Formula  Symmetry  System  Functional  Remark  Result
neighborite (NaMgF<sub>3</sub>)  -  under biaxial strain of +2.25% in the (001) plane, other dimensions fixed  PBEsol0  -  theoretical band gap 9.68 eV
NbRuN<sub>2</sub>  P-6, #174  at 4.5 gigapascals  PBEsol  -  change in volume -1.410 %
BeReN<sub>2</sub>  P6<sub>3</sub>/mmc, #194  -  r²SCAN+rVV10  -  density of states within about 0.2 eV of the Fermi level 0.517 states/eV per atom
ZnZrF6  Fm-3m  -  r²SCAN+rVV10  -  volume 16.2 Å³ per atom
ordered SnNCl<sub>0.5</sub>Br<sub>0.5</sub>  -  isolated sheet  HSE06  doubtful  ionization energy 7.87 eV
H<sub>2</sub>CdO<sub>2</sub>  -  isolated sheet  PBEsol  without LO-TO splitting  highest zone-center phonon 3771 cm⁻¹
Sr<sub>2</sub>WTeO<sub>8</sub>  I-4, #82  -  r2SCAN  -  volume 14.8 Å³ per atom
Ba2HgZnO4  P4/mmm  +2% biaxial strain in the (001) plane, other dimensions held  MACE-MPA-0 (machine-learned potential)  without LO-TO splitting  highest zone-center phonon 597 cm⁻¹